Calculated properties

formula; case; functional; remark; result
a-SiO2 with an OH site density of 4.1 sites/nm²; "reaction O-H* + ZnEt2 → O-ZnEt* + C2H6 (ZnEt2 = diethylzinc) at a full inhibitor layer of (dimethylamino)trimethylsilane (bound by SiMe3(NMe2) + H* → SiC3H9* + C2H7N; 2.8 per nm²), less one molecule per cell,, 1.45 nm² supercell, gas pressure 10 Pa"; transition-state theory on r2SCAN+rVV10; "not checked against measurements; one patch of a glass that a learned potential made; the slab has a lower form; with estimated vibrations"; "Arrhenius activation energy of the reaction from the adsorbed state (250 °C) 0.83 eV; log10 of the prefactor of the reaction from the adsorbed state in s⁻¹ (250 °C) 12.2; log10 of the rate constant of the reaction from the adsorbed state in s⁻¹ (250 °C) 4.2; log10 of the reverse rate constant in s⁻¹ (250 °C) -4.6; Arrhenius activation energy of desorption of the gaseous product (250 °C) 0.32 eV; log10 of the prefactor of desorption of the gaseous product in s⁻¹ (250 °C) 14.5"
bare TiN(100) surface; "reaction AlMe2(OiPr) → C5H12AlO* + H* (by C-H scission, on the surface's metal atoms; AlMe2(OiPr) = isopropoxodimethylaluminium), 1.16 nm² supercell, gas pressure 10 Pa"; transition-state theory on optB88-vdW//r2SCAN+rVV10; r2SCAN+rVV10 missed its lab check on sticking probabilities; "Arrhenius activation energy of the reaction from the adsorbed state (250 °C) 1.80 eV; log10 of the rate constant of the reaction from the adsorbed state in s⁻¹ (250 °C) -4.7; log10 of the reverse rate constant in s⁻¹ (250 °C) 5.4; log10 of the reaction probability per collision (250 °C) -0.5"
amorphous Si3N4, surface groups: 4.3 NH2/nm² + 4.3 NH/nm²; reaction pyrrole → NC4H4* + H* (by N-H scission, opening one of the surface's Si-N bonds), 1.16 nm² supercell, gas pressure 10 Pa; transition-state theory on ωB97M-V//r2SCAN+rVV10; "r2SCAN+rVV10 missed its lab check on sticking probabilities; a lower path may exist; its edge-sharing tetrahedra may be unusually reactive; one patch of a glass that a learned potential made; the slab has a lower form"; "Arrhenius activation energy of the reaction from the adsorbed state (250 °C) 1.51 eV; log10 of the rate constant of the reaction from the adsorbed state in s⁻¹ (250 °C) -1.9; log10 of the reverse rate constant in s⁻¹ (250 °C) -0.2; log10 of the forward rate per site in s⁻¹, ignoring the reverse reaction (250 °C) -7.0"
clean W(110); "reaction ZrCl4 → ZrCl3* + Cl* at a full inhibitor layer of aniline (bound by aniline → C6H6N* + ½ H2; 2.0 per nm²), less one molecule per cell,, 1.48 nm² supercell, gas pressure 10 Pa"; transition-state theory on optB88-vdW//r2SCAN+rVV10; "not checked against measurements; with estimated vibrations"; "Arrhenius activation energy of the reaction from the adsorbed state (250 °C) 0.31 eV; log10 of the rate constant of the reaction from the adsorbed state in s⁻¹ (250 °C) 10.1; log10 of the reverse rate constant in s⁻¹ (250 °C) 12.8; log10 of the forward rate per site in s⁻¹, ignoring the reverse reaction (250 °C) 4.2"
clean Cu(111); reaction Hf(OtBu)4 → Hf(OtBu)3* + OtBu* (Hf(OtBu)4 = tetrakis(tert-butoxo)hafnium), 1.48 nm² supercell, gas pressure 10 Pa; transition-state theory on r2SCAN+rVV10; "this method missed its lab check on sticking probabilities; crowded by its periodic images"; "Arrhenius activation energy of the reaction from the adsorbed state (250 °C) 0.58 eV; log10 of the prefactor of the reaction from the adsorbed state in s⁻¹ (250 °C) 13.8; log10 of the rate constant of the reaction from the adsorbed state in s⁻¹ (250 °C) 8.2; log10 of the reverse rate constant in s⁻¹ (250 °C) 2.7; log10 of the forward rate per site in s⁻¹, ignoring the reverse reaction (250 °C) 4.0"
clean Ru(0001); "reaction Ti(NMe2)4 → C8H23N4Ti* + H* (by C-H scission; Ti(NMe2)4 = tetrakis(dimethylamido)titanium) at a full inhibitor layer of aniline (bound by aniline → C6H6N* + ½ H2; 1.9 per nm²), 1.57 nm² supercell, gas pressure 10 Pa"; transition-state theory on optB88-vdW//r2SCAN+rVV10; "not checked against measurements; with estimated vibrations"; "Arrhenius activation energy of the reaction from the adsorbed state (250 °C) 0.63 eV; log10 of the rate constant of the reaction from the adsorbed state in s⁻¹ (250 °C) 2.1; log10 of the reverse rate constant in s⁻¹ (250 °C) 6.5; log10 of the reaction probability per collision (250 °C) -7.2"
a-TiO2 with an OH site density of 4.1 sites/nm²; "reaction [C2H5O]* + MoCl5 → Cl* + [C2H5O]MoCl4 at a full inhibitor layer of ethanol (bound by EtOH + OH* → C2H5O* + H2O; 4.1 per nm²), less one molecule per cell,, 1.46 nm² supercell, gas pressure 10 Pa"; transition-state theory on rev-vdW-DF2//r2SCAN+rVV10; "not checked against measurements; from a constrained structure, not a true saddle; one patch of a glass that a learned potential made; the products lie above the transition state; with estimated vibrations"; "Arrhenius activation energy of the reaction from the adsorbed state (400 °C) 0.50 eV; log10 of the rate constant of the reaction from the adsorbed state in s⁻¹ (400 °C) 9.4; log10 of the reaction probability per collision (400 °C) -0.3"
a-Al2O3 with an OH site density of 7.2 sites/nm²; "reaction [C5H7O2]* + Mo(CO)6 → [C5H7O2]Mo(CO)5* + CO at a full inhibitor layer of acetylacetone (enol) (bound by Hacac + OH* → C5H7O2* + H2O; 3.6 per nm²), less one molecule per cell,, 1.11 nm² supercell, gas pressure 10 Pa"; transition-state theory on r2SCAN+rVV10; "not checked against measurements; one patch of a glass that a learned potential made; the slab has a lower form; with estimated vibrations"; "Arrhenius activation energy of the reaction from the adsorbed state (250 °C) 1.27 eV; log10 of the prefactor of the reaction from the adsorbed state in s⁻¹ (250 °C) 13.3; log10 of the rate constant of the reaction from the adsorbed state in s⁻¹ (250 °C) 1.1; log10 of the reverse rate constant in s⁻¹ (250 °C) 8.1; log10 of the reaction probability per collision (250 °C) -11.6"
clean Mo(110); "reaction HfCpCl3 → C5H4Cl3Hf* + H* (by C-H scission; HfCpCl3 = trichloro(cyclopentadienyl)hafnium), 1.12 nm² supercell, gas pressure 10 Pa"; transition-state theory on rev-vdW-DF2//r2SCAN+rVV10; "this method missed its lab check on sticking probabilities; a lower path may exist; other bonds change too; the adsorbed molecule has a nearly broken bond; with estimated vibrations"; "Arrhenius activation energy of the reaction from the adsorbed state (250 °C) 0.41 eV; log10 of the rate constant of the reaction from the adsorbed state in s⁻¹ (250 °C) 9.2"
a-HfO2 with an OH site density of 6.7 sites/nm²; reaction O-H* + Ru(EtCp)2 → O-Ru(EtCp)* + EtCpH (Ru(EtCp)2 = bis(ethylcyclopentadienyl)ruthenium), 1.19 nm² supercell, gas pressure 10 Pa; transition-state theory on ωB97M-V//r2SCAN+rVV10; "r2SCAN+rVV10 missed its lab check on sticking probabilities; crowded by its periodic images; one patch of a glass that a learned potential made"; "Arrhenius activation energy of the reaction from the adsorbed state (250 °C) 2.38 eV; log10 of the rate constant of the reaction from the adsorbed state in s⁻¹ (250 °C) -11.1"
hydroxylated m-ZrO2(-111) with 4.5 bridging OH/nm²; "reaction O-H* + MoO2Cl2 → O-MoO2Cl* + HCl at a full inhibitor layer of trimethoxy(propyl)silane (bound by Si(nPr)(OMe)3 + H* → SiC5H13O2* + CH4O; 2.3 per nm²), less one molecule per cell,, 1.33 nm² supercell, gas pressure 10 Pa"; transition-state theory on optB88-vdW//r2SCAN+rVV10; "not checked against measurements; an unconfirmed saddle; with estimated vibrations"; "Arrhenius activation energy of the reaction from the adsorbed state (400 °C) 0.50 eV; log10 of the rate constant of the reaction from the adsorbed state in s⁻¹ (400 °C) 9.5; log10 of the reverse rate constant in s⁻¹ (400 °C) 8.4; log10 of the reaction probability per collision (400 °C) 0.0"
Mo native oxide, modeled as a-MoO3 with 4.1 OH/nm²; "reaction O-H* + Hf(NMe2)4 → O-Hf(NMe2)3* + HNMe2 (Hf(NMe2)4 = tetrakis(dimethylamido)hafnium) at a full inhibitor layer of aniline (bound by aniline + OH* → C6H6N* + H2O; 2.7 per nm²), 1.46 nm² supercell, gas pressure 10 Pa"; transition-state theory on HSE06-D3(BJ)//r2SCAN+rVV10; "not checked against measurements; a structure isn't fully relaxed; from a constrained structure, not a true saddle; its electronic state is in doubt; one patch of a glass that a learned potential made; with estimated vibrations"; "Arrhenius activation energy of the reaction from the adsorbed state (250 °C) 1.54 eV; log10 of the rate constant of the reaction from the adsorbed state in s⁻¹ (250 °C) -1.7; log10 of the reverse rate constant in s⁻¹ (250 °C) -10.4; log10 of the reaction probability per collision (250 °C) -4.5"